DFT results

Task: estimate the r²SCAN+rVV10 result for orthorhombic RbAuP (Cmce).
Answer: shortest P–P bond length 2.26 angstrom, Au–P nearest-neighbor distance 2.38 angstrom and Rb–P nearest-neighbor distance 3.31 angstrom

Task: estimate the r2SCAN meta-GGA result for tetragonal BaPd4As3 (P4/mmm).
Answer: Pd–As nearest-neighbor distance 2.50 angstrom and Ba–As nearest-neighbor distance 3.48 angstrom